Calculated properties

At the HSE06 ΔSCF on r²SCAN+rVV10 geometries level, a C atom (bonded to H, N and C; one of 2 alike) of intact adsorbed pyridine on amorphous SiO2 surface with F at an areal density of 4.1 atoms/nm² (adsorbate coverage of 0.69 per nm²) (remark: not checked against measurements; one small patch, and a learned potential made the glass; the surface is metastable, as it has a lower form) shows a core-level C 1s binding-energy shift (relative to C bonded to H, N and C in gaseous pyridine) of 0.92 eV.
According to r²SCAN, an In atom (bonded to 5 O; to 6 O without the defect; 2.39 Å from the defect) at an O vacancy (charge 0; the missing O was bonded to 3 In; nearest metals In at 1.7 Å, In at 2.1 Å, In at 2.4 Å, Ga at 2.9 Å and Ga at 3.5 Å) in non-crystalline InGaZnO4 formed by cooling at 3 kelvin per picosecond (remark: not checked against measurements; a learned potential made the glass; with the core hole its sign may differ) has an initial-state In 1s binding-energy shift (relative to its element's mean in the defect-free film) of 0.90 eV and an initial-state In 1s binding-energy shift (relative to the same atom without the defect) of 0.77 eV.
According to r²SCAN, a Na-for-Nb substitution in trigonal LiNbO3 (remark: this charge state isn't settled) has a Bader charge of the Na atom (defect charge +4) of 0.89 e, a Bader charge of the Na atom (defect charge +3) of 0.89 e, a Bader charge of the Na atom (defect charge +1) of 0.87 e, a Bader charge of the Na atom (defect charge 0) of 0.87 e and a Bader charge of the Na atom (defect charge -4) of 0.87 e.
According to B2GP-PLYP-D3(BJ)//ωB97X-D3(BJ), the gas-phase dissociation BCl(OiPr) → BCl + OiPr (remark: not checked against measurements) has a bond dissociation energy at 0 K of 4.36 eV.
At the r²SCAN-D4//ωB97X-D3(BJ) level, the gas-phase dissociative ionization e⁻ + ZnCl(OMe) → Zn(OMe) + Cl⁺ + 2 e⁻ (remark: not checked against measurements) shows a thermochemical threshold energy at 0 K of 17.43 eV.
At the r²SCAN+rVV10 level, ZnO in the flat-layer P6_3/mmc-type hexagonal structure (planarity imposed), 33.3% of cation sites occupied by Cd (σ = 0, single SQS configuration, Zn32Cd16O48) (remark: not checked against measurements) shows a lattice constant a of 3.545 Å and a lattice constant c of 4.582 Å.
According to B3LYP-D4/C-PCM, the intermediate in the aqueous cleavage of the Si-Si bond of Si(SiH3)F2-SiH3 (a cluster model of silicon) by HO2⁻ (keeping its O-O bond) (3 further explicit waters, etchant at 1 mol/L, associative path; at this point: adduct) has a Si-Si distance (bond to the leaving group) of 2.367 Å, a Si-O distance (new bond) of 1.808 Å and an angle between the new bond and the bond to the leaving group of 87 degrees.
According to optB88-vdW//r²SCAN+rVV10, bis(ethylbenzene)molybdenum adsorbed on bare Mo(110) (1.12 nm² cell) (remark: not checked against measurements; a structure isn't fully relaxed; crowded by its periodic images; the adsorbed molecule has a nearly broken bond) has a molecular adsorption energy (negative if bound) of -3.22 eV.
According to r²SCAN, an O atom (bonded to 1 In and 2 Ga at 1.85 to 2.23 Å) in a-In-Ga-O (cation ratio In:Ga = 1:2) (quenched structure 2, no defects) (remark: such values missed their lab check; a learned potential made the glass) has a quadrupole coupling C_Q of ¹⁷O of 6.43 MHz and a field-gradient asymmetry η of 0.43.
At the rev-vdW-DF2 level, a bilayer of H-MoSTe (Te-Mo-S from the bottom) on MoSe2 sliding from AbA BaB to AbA CbC stacking (stacking written from the bottom layer up, anion sites capitalized, lattice mismatch fully accommodated by strain) (remark: not checked against measurements) shows a lattice constant of 3.317 Å, a change in the electrostatic potential step (vacuum above minus below) of 24.8 mV and a switchable 2D polarization (half the magnitude of the change in the vertical dipole per area) of 0.110 pC/m.
At the r²SCAN+rVV10 level, the reaction O-H* + MoO2Cl2 → O-MoO2Cl* + HCl on amorphous Ta2O5 with 4.7 OH/nm² (in-plane cell area 1.27 nm²) (remark: this method missed its lab check on barriers; a higher saddle may lie on the way; a lower path may exist; a proton moves first, over the path's highest saddle; one patch of a glass that a learned potential made; the slab has a lower form) shows a transition-state energy of a proton's move on adsorption (relative to the separated reactants) of -1.00 eV.
According to PBE0-D3(BJ)/SMD//B3LYP-D4, the solution-phase reaction H2O2 + Ge(OH)(GeH3)2(SiH3) → H2O + Ge(OH)(GeH3)2(OSiH3) (solvent: water) (in pure water, 1 M undissociated molecules, continuum solvation only) (remark: checked against only a few measurements) has a Gibbs energy of reaction at 25 °C of -421.5 kJ/mol.
According to PBE0-D3(BJ), the gas-phase reaction Al(dmap)(CH3)2 → Al(CH3N(CH3)CH2CH(CH2)O)(CH3) + CH4 (dmap: 1-dimethylamino-2-propoxide) (remark: the same calculation in ωB97M-V missed its lab check on main-group barriers) has an activation enthalpy at 298 K (one step) of 263.3 kJ/mol and an activation entropy at 298 K and 1 bar (one step) of -24 J/(mol K).
At the PBEsol level, zinc blende AlN co-doped with 25% Ca and 12.5% Ta on the cation sites (σ = 0, single SQS configuration, Al30Ca12Ta6N48) (remark: not checked against measurements) shows an energy relative to the wurtzite phase of 53.8 meV per formula unit.
According to r²SCAN, a free-standing (112) nanofilm (thickness 1.8 nm) of tetragonal TaAs (I4_1md) (Ta-terminated upper face, dissimilar lower face, 16 atomic layers, I ∥ [11-1] at 300 K) (remark: not checked against measurements; magnetic here, unlike the bulk, perhaps spuriously; functionals differ widely on its moments; very sensitive to the Fermi level) has a ballistic conductance per width of 1.36 G₀/nm, a ballistic conductance per cross-sectional area of 0.0587 ×10¹⁵ S/m², a ratio to the bulk's ballistic conductance per area of 2.39, a ratio to the bulk's conductivity (at the same constant relaxation time) of 0.908 and a share of the ballistic conductance in the majority spin channel of 50 %.
At the r²SCAN+rVV10 level, the reaction Zr(py)* + 4 F* → Zr vacancy + ZrF4(py)(g) (py = pyridine) at a top Zr atom (originally bonded to already come out onto the surface, 6.4 Å from its site, and has 6 F) on fluorinated (-111) surface of monoclinic ZrO2 with 18.0 F atoms per nm² (after surface restructuring, in a cell of 1.33 nm²) (remark: not checked against measurements; includes a rearrangement of the surface; the surface has many rebuilt forms, and lower ones may exist; the surface is metastable, as it has a lower form) shows a desorption energy of the etch product of 3.14 eV.
According to TASK on r²SCAN geometries, Ge (Fd-3m) substitutionally doped with 1.4×10²¹ cm⁻³ P (3.12 at.%) (periodically repeated neutral dopants, lattice constants fixed at the undoped r2SCAN values, no SOC, L-point conduction band edge) (remark: not checked against measurements) has a shift on doping of the lowest level into which the conduction band edge splits of -0.365 eV, a spectral weight of the lowest level into which the conduction band edge splits of 24 %, a shift on doping of the second-lowest level into which the conduction band edge splits of -0.125 eV and a spectral weight of the second-lowest level into which the conduction band edge splits of 71 %.
According to transition-state theory on r²SCAN+rVV10, the reaction Zr-O + H2O → Zr-OH + H-O of one molecule with one Zr-O bond in amorphous ZrSiO4 (at one 2.23 Å bond picked as typical, with the attacked Zr bonded to 7 O, and the leaving O to 4 Zr at angles of 97°, 109° and 140° to the bond) (remark: not checked against measurements; a learned potential made the glass; other bonds change too; includes the molecule's move from another atom, where it may react more easily; rough, as the saddle's unstable mode wasn't resolved; the attacked bond doesn't fully break; no tunnelling or back reaction) has a log10 of the prefactor in s⁻¹ (including the zero-point term, 25 °C) of 13.8, a log10 of the prefactor in s⁻¹ (including the zero-point term, 400 °C) of 13.0 and a log10 of the prefactor in s⁻¹ (including the zero-point term, 900 °C) of 12.8.
At the ωB97M-V//r²SCAN+rVV10 level, the reaction CH3O3S* + H2 → MeSO3H + H* at a full inhibitor layer of methanesulfonic acid (bound by MeSO3H + NH2* → CH3SO3* + NH3; 3.4 per nm²) on amorphous Si3N4, surface groups: 4.3 NH2/nm² + 4.3 NH/nm² (in-plane cell area 1.16 nm²) (remark: r2SCAN+rVV10 missed its lab check on layers' densities and losses; its edge-sharing tetrahedra may be unusually reactive; one patch of a glass that a learned potential made; the slab has a lower form) shows an activation barrier (from the adsorbed state) of 2.30 eV, a transition-state energy (relative to the separated reactants) of 2.23 eV, a reaction energy (from the separated reactants to the adsorbed products) of 0.97 eV, a reaction energy (from the separated reactants to the separated products) of 1.69 eV and a desorption energy of the gaseous product of 0.71 eV.
At the one-shot HSE06 on r²SCAN+rVV10 orbitals and geometries level, a free-standing (010) film of 6 cation layers cut from monoclinic (P21/c) HfO2 (with 1 HCl taken up on each face per 26 Å² cell) (remark: not checked against measurements) shows a surface energy (mean of both faces, relative to the crystal and free HCl at 0 K) of 0.81 J/m2, an energy relative to the bulk monoclinic (P21/c) phase and free HCl at 0 K of 222.7 meV per cation and an energy change from the bare film (per HCl taken up, negative if favorable) of -1.020 eV.
According to rev-vdW-DF2//r²SCAN+rVV10, the reaction H2S(g) → S(surface) + H2(g) on S-covered Cu(110) at a coverage of 16.7 S atoms/nm², starting from the clean surface (0.72 nm² slab cell) (remark: r2SCAN+rVV10 missed its lab check; a rebuilt layer, which a real surface needn't reach) has a mean reaction energy (from zero up to this coverage) of -0.80 eV.
At the r²SCAN+rVV10 level, a stack of amorphous Al2O3 on SnO(001) (interface ID: 2) (remark: one small model of the interface; the same calculation in HSE06 missed its lab check) shows a valence band offset (VBM of SnO less that of amorphous Al2O3) of 2.68 eV and a conduction band offset (CBM of amorphous Al2O3 less that of SnO) of 1.62 eV.
According to DD-RSH-CAM, an As interstitial defect in tetragonal MgF2 has a distance from the As atom to its nearest neighbour, F (charge +5) of 1.69 Å, a distance from the As atom to its nearest neighbour, F (charge +3) of 1.76 Å, a distance from the As atom to its nearest neighbour, F (charge +2) of 1.84 Å, a distance from the As atom to its nearest neighbour, F (charge +1) of 1.93 Å, a distance from the As atom to its nearest neighbour, F (charge 0) of 1.99 Å and a distance from the As atom to its nearest neighbour, F (charge -1) of 1.84 Å.
According to r²SCAN, tetragonal (P42/nmc) HfO2 with Sr on 3.12% of the cation sites and compensating vacancies on 1.56% of the O sites (clamped to the polar phase's (001) plane at -2% biaxial strain, in its own lowest orientation, one quasi-random Hf31SrO63 cell) (remark: the same calculation in r2SCAN+rVV10 missed its lab check; the tetragonal cell is distorted, and is tetragonal only on average; linear only in small fields) has a mean static permittivity (at fixed strain) of 28.5, a static permittivity normal to the film (at fixed strain, with its fourfold axis in the film's plane) of 34.8, a lowest principal static permittivity (at fixed strain) of 22.3, a middle principal static permittivity (at fixed strain) of 25.7 and a highest principal static permittivity (at fixed strain) of 37.6.
According to optB88-vdW//rev-vdW-DF2, the reaction cod* + O* → cyclo[CCH2CH2CHCHCH2CH2CH]* + OH* on Ir(111) (cod: 1,5-cyclooctadiene) (remark: the same calculation in rev-vdW-DF2 missed its lab check) has an activation barrier from the separately adsorbed reactants of 1.01 eV.
According to scalar-relativistic r²SCAN, an isolated neutral Te–Au atom pair (lowest state found, a positive value means Au is the positive end of the dipole) has a dipole moment (0.9 Å apart) of 6.66 D, a dipole moment (1 Å apart) of -2.33 D, a dipole moment (1.1 Å apart) of -1.37 D, a dipole moment (1.2 Å apart) of -0.49 D, a dipole moment (1.3 Å apart) of -0.20 D and a dipole moment (1.4 Å apart) of 0.41 D.
According to LC-ωPBE-D3(BJ)/SMD//B3LYP-D4, the reaction of the H2PO4⁻ anion with Si(OSiH3)F2–OSiH3 (model compound for SiO2) that cleaves the Si–O linkage in water (associative pathway, 3 additional explicit waters, etchant concentration 1 mol/L) (remark: this method missed its lab check) has a Gibbs energy of the fifth transition state relative to the separated reactants (Si-O breaks, 25 °C) of 39.0 kJ/mol and a Gibbs energy of the product complex relative to the separated reactants (25 °C) of 14.6 kJ/mol.
According to r²SCAN+rVV10, the reaction SiH2Cl2(g) → SiHCl2* + H* (dissociative adsorption) at the two atoms of one dimer (bare Si and bare Si) on clean Si(001)-2×1, with one Sb atom in the nearest like top site that isn't bonded to the site (2.36 nm² cell) has a length of the new Si-Si bond in the product of 2.32 Å and a length of the new H-Si bond in the product of 1.49 Å.
At the ωB97X-D3(BJ) level, gaseous Hf(OMe)4(NHMe2) (name: (dimethylamine)tetramethoxohafnium) shows a largest O-Hf-O angle of 119 degrees.
According to PBE0-D3(BJ)//ωB97X-D3(BJ), the gas-phase dissociative ionization e⁻ + Ag(PMe3) → Ag + PMe3⁺ + 2 e⁻ (remark: not checked against measurements) has a thermochemical threshold energy at 0 K of 8.11 eV.
According to PBEsol ΔSCF on r²SCAN+rVV10 geometries, a surface O atom (bonded to H and 2 Al, and to Hf of the adsorbate; donating an H bond to O; 1.4 Å below the adsorbate-free surface's top heavy atom) beside intact adsorbed HfCl4 on amorphous Al2O3 with 7.2 OH groups/nm² (adsorbate coverage of 0.90 per nm²) (remark: its lab check passed, but had no case like this; one small patch, and a learned potential made the glass; the surface is metastable, as it has a lower form; a bond of the surface opens) has a core-level O 1s binding energy (from the vacuum level of the adsorbate-free surface, calibrated to one measured line) of 537.35 eV and a core-level O 1s binding-energy shift (relative to the substrate's own line) of 1.30 eV.
At the RPBE//r²SCAN+rVV10 level, the reaction 1/2 H2(g) → H(surface) on H-covered Al(110) at a coverage of 8.9 H atoms/nm², starting from the clean surface (0.90 nm² slab cell) (remark: r2SCAN+rVV10 missed its lab check; a rebuilt layer, which a real surface needn't reach) shows a mean reaction energy (from zero up to this coverage) of 0.11 eV and a mean reaction energy (from 6.7 per nm² up to this coverage) of 0.15 eV.